| formula | system | functional | density of states within about 0.2 eV of the Fermi energy [states/eV per atom] | spin polarization near EF [%] | largest single-site spin moment (m_max) [μB] |
|---|---|---|---|---|---|
| Sr₃PdSn₃Bi₂ | film with its surfaces parallel to the (10-10) planes, thickness: approx. 14 Å, indexing: ordered cell, substitution: Eu for outermost Sr | HSE06 hybrid DFT | 0.245 | -2.20 | 6.967 |